[r2SCAN] Y6IrAl (space group Pmc21): magnetization M = 0.2 Bohr magnetons per atom
[r2SCAN] Bi2NiPd4Te4 (space group P3m1): magnetization M = 0.0 Bohr magnetons per atom
[r2SCAN] Na2VO3 (space group Cmc2_1) (remark: the magnetic order is undecided): magnetization M = 0.2 Bohr magnetons per atom
[r2SCAN] Ba2YInO5 (space group Ima2): magnetization M = 0.0 Bohr magnetons per atom
[PBEsol] Ti2ReNi2Ga (space group P-3m1): magnetization M = 0.0 Bohr magnetons per atom
[HSE06+D3] Ti6BS13Cl (space group R3): magnetization M = 0.0 Bohr magnetons per atom
[r2SCAN+rVV10] Tb5Ag2Sb (space group I4/mcm) (remark: 4f moments left out): magnetization M = 0.0 Bohr magnetons per atom
[r2SCAN] RbHfAsSe (space group Pmmn): magnetization M = 0.0 Bohr magnetons per atom
[r2SCAN] Ca3(BO3)P (space group P6_3/mmc): magnetization M = 0.0 Bohr magnetons per atom
[r2SCAN] Ca2YNbO6 (space group P2_1/c): magnetization M = 0.0 Bohr magnetons per atom
[r2SCAN+rVV10] CsNaPtTe3 (space group P2_1/m): magnetization M = 0.0 Bohr magnetons per atom
[r2SCAN+rVV10] LaTeCl (space group Pnma): magnetization M = 0.0 Bohr magnetons per atom
[r2SCAN] Al2W3N6 (space group P6_3/mcm): magnetization M = 0.0 Bohr magnetons per atom
[r2SCAN] Sc2O2Se (space group P-3m1): magnetization M = 0.0 Bohr magnetons per atom
[r2SCAN] NdPa4O10 (space group R-3m) (remark: 4f moments left out; the magnetic order is undecided): magnetization M = 0.2 Bohr magnetons per atom
[HSE06] Ba2TiO4 (barium orthotitanate) (space group Fmm2): magnetization M = 0.0 Bohr magnetons per atom